Simulation summary

Task: estimate the r2SCAN ΔSCF on r2SCAN+rVV10 geometries result for a surface Zn atom (bonded to 3 O, and to C of the adsorbate; 0.2 Å above the adsorbate-free surface's top heavy atom) beside the adsorbed product of the step ZnEt2 → ZnEt* + Et* on bare wurtzite ZnO(10-10) (coverage 0.75 per nm²) (remark: its lab check passed, but had no case like this; the product may have lower forms).
Answer: XPS chemical shift of Zn 2p3/2 from the substrate component -0.15 eV, Zn 2p3/2 XPS shift due to initial-state effects, measured from the substrate's own peak 0.10 eV and final-state contribution to the Zn 2p3/2 core-level shift relative to the substrate peak -0.25 eV